Simulation summary

According to PET-OMat-S (machine-learned potential), Co6Pd (space group R-3m) has a lowest optical phonon frequency at Γ (imaginary shown as negative) of 59.76 cm-1.

According to SevenNet-0 (machine-learned potential), YAgAl4Ge2 (space group R-3m, #166) has a lowest optical phonon frequency at Γ (imaginary shown as negative) of 26.53 cm-1.

According to PET-OMAD-S (machine-learned potential), BaMoSbO6 (space group P312, #149) has a lowest optical phonon frequency at Γ (imaginary shown as negative) of 77.10 cm-1.

According to r2SCAN, Ga5P2As2Sb (space group C2, #5) has a lowest optical phonon frequency at Γ (imaginary shown as negative) of 90.07 cm-1.